Compound & Case & Theory & Remark & C_Q(¹⁷O) [MHz] & Quadrupolar asymmetry parameter η$_{Q}$ \\
\hline
InGaZnO$_{4}$ in the amorphous phase & O atom (bonded to 3 In and 1 Ga; 2.65 Å from the defect) at an O vacancy holding two H (charge +2; as one H on metal and a hydroxyl; the missing O was bonded to 2 In and 1 Zn; nearest metals In at 2.0 Å, In at 2.3 Å, Zn at 2.7 Å, Ga at 3.4 Å and Ga at 3.6 Å) & r2SCAN & such values missed their lab check; a learned potential made the glass; the structure isn't a minimum in HSE06 & 1.97 & 0.55 \\